Simulation summary

r²SCAN+rVV10//rev-vdW-DF2 run on SiH4 adsorbed on (CH3)3CN-precovered Mo(110) with 2.9 (CH3)3CN per nm², surface cell area 1.75 nm² (remark: the same calculation in rev-vdW-DF2 missed its lab check on clean surfaces; it may split as it lands; an adsorbed state may be short-lived; the clean surface's cell may differ in width) finished: change in adsorption energy relative to the clean surface (positive = weaker binding) = 0.12 eV
r²SCAN+rVV10//rev-vdW-DF2 run on CH2CHCH2 adsorbed on CH3C-precovered Ir(111) with 3.7 CH3C per nm², surface cell area 1.61 nm² (remark: the same calculation in rev-vdW-DF2 missed its lab check on clean surfaces; the clean surface's cell may differ in width) finished: change in adsorption energy relative to the clean surface (positive = weaker binding) = 0.40 eV
optB88-vdW//rev-vdW-DF2 run on NH2NH adsorbed on Ru(0001) precovered with 1.3 dmbd per nm², 1.59 nm² cell, dmbd: 2,3-dimethylbutadiene (remark: the same calculation in rev-vdW-DF2 missed its lab check on clean surfaces; the clean surface's cell may differ in width) finished: change in adsorption energy relative to the clean surface (positive = weaker binding) = 0.30 eV
optB88-vdW//rev-vdW-DF2 run on CO on the Si-terminated tetragonal MoSi2(112) surface at an initial Cl coverage of 2.4 atoms/nm², surface cell area 1.65 nm² (remark: the same calculation in rev-vdW-DF2 missed its lab check on clean surfaces; the clean surface's cell may differ in width) finished: change in adsorption energy relative to the clean surface (positive = weaker binding) = -0.27 eV